a test of r2SCAN+rVV10's magnetic order (no splitting calculated) run on orthorhombic chromium(II) iodide finished: average altermagnetic splitting ⟨ΔE⟩ from HSE06 = 0.000 eV
a study of an altermagnet's splitting in HSE06 (with r2SCAN+U's k-mesh correction) run on Mn2FeF6 (P4_2/mnm) (remark: from a coarse k-mesh) finished: average altermagnetic splitting ⟨ΔE⟩ from HSE06 = 0.021 eV
a test of r2SCAN's magnetic order (no splitting calculated) run on Nd6TcO12 (R-3) (remark: not an altermagnet) finished: average altermagnetic splitting ⟨ΔE⟩ from HSE06 = 0.000 eV
hybrid DFT (HSE06) run on Ni2PtO4 (Cmmm) finished: average altermagnetic splitting ⟨ΔE⟩ from HSE06 = 0.095 eV
hybrid DFT (HSE06) run on Cr2V2O2(BO4)(PO4) (C2) finished: average altermagnetic splitting ⟨ΔE⟩ from HSE06 = 0.080 eV
a test of r2SCAN+U's magnetic order (no splitting calculated) run on vanadium dioxide (VO2) (Pmn2_1) (remark: not an altermagnet) finished: average altermagnetic splitting ⟨ΔE⟩ from HSE06 = 0.000 eV
a test of r2SCAN's magnetic order (no splitting calculated) run on YbBO3 (R-3c) (remark: not an altermagnet, but too close in energy to one to be ranked) finished: average altermagnetic splitting ⟨ΔE⟩ from HSE06 = 0.000 eV
hybrid DFT (HSE06) run on KCoO2 (I-42d) finished: average altermagnetic splitting ⟨ΔE⟩ from HSE06 = 0.017 eV
hybrid DFT (HSE06) run on InOsO4 (P21/c) finished: average altermagnetic splitting ⟨ΔE⟩ from HSE06 = 0.071 eV
a test of r2SCAN's magnetic order (no splitting calculated) run on SrLaFeRuO6 (P2_1) finished: average altermagnetic splitting ⟨ΔE⟩ from HSE06 = 0.000 eV
hybrid DFT (HSE06) run on Mn3VTe4 (P6_3/mmc) finished: average altermagnetic splitting ⟨ΔE⟩ from HSE06 = 0.055 eV
a test of r2SCAN's magnetic order (no splitting calculated) run on Nd2CuRuO6 (P21/c) finished: average altermagnetic splitting ⟨ΔE⟩ from HSE06 = 0.000 eV